Computed values

Formula & Space group & Functional & Remark & Configurational energy (P4/nmm ordering taken as zero) [meV per atom] \\
\hline
In2AsP & Imma & GFN1-xTB (tight binding) & - & -18.87 \\
PtSiGe & I$\bar{4}$ & TM & doubtful: it includes the strain energy of another functional's geometry & 15.76 \\